Simulation summary

At the r2SCAN+rVV10 level, an individual Ru adatom on a one-atom-thick Pt overlayer lattice-matched to its Ru(0001) substrate (remark: the added element's arrangement is assumed) shows a closest Pt separation at the diffusion saddle point (lowest-barrier hop) of 2.49 Å, a transition-state height above the clean surface's topmost atom, for the lowest-barrier hop of 2.00 Å, a Bader charge at the transition state of the lowest-barrier hop of 0.51 e and an adatom local spin magnetic moment, magnitude, by Hirshfeld analysis at the saddle of the minimum-barrier hop of 2.97 μB.
According to r2SCAN+rVV10, a lone Cu adatom on the Pt-alloyed W(110) surface, with Pt in 25% of top-layer sites (remark: the added element's arrangement is assumed) has a closest Pt separation at the diffusion saddle point (lowest-barrier hop) of 2.44 Å, a transition-state height above the clean surface's topmost atom, for the lowest-barrier hop of 1.92 Å, a Bader charge at the transition state of the lowest-barrier hop of -0.01 e and an adatom local spin magnetic moment, magnitude, by Hirshfeld analysis at the saddle of the minimum-barrier hop of 0.00 μB.
According to r2SCAN+rVV10, an isolated Cu atom adsorbed on Ir(111) covered by two pseudomorphic Pt overlayers (remark: the added element's arrangement is assumed) has a shortest distance to an Pt atom at the most stable adsorption site of 2.48 Å, a perpendicular height over the clean surface's highest atom, in the most favorable site of 1.91 Å, a net atomic charge from Bader analysis at the most stable site of 0.41 e, a magnitude of the Hirshfeld atomic spin population N↑ − N↓ of the adatom at the minimum-energy site of 0.00 μB and an energy in the hcp hollow less that in the fcc hollow of 0.044 eV.
According to r2SCAN+rVV10, a single molybdenum atom on the (100) face of platinum has a closest Pt separation at the diffusion saddle point (lowest-barrier hop) of 2.33 Å, a transition-state height above the clean surface's topmost atom, for the lowest-barrier hop of 1.72 Å, a Bader charge at the transition state of the lowest-barrier hop of 0.93 e and an adatom local spin magnetic moment, magnitude, by Hirshfeld analysis at the saddle of the minimum-barrier hop of 2.27 μB.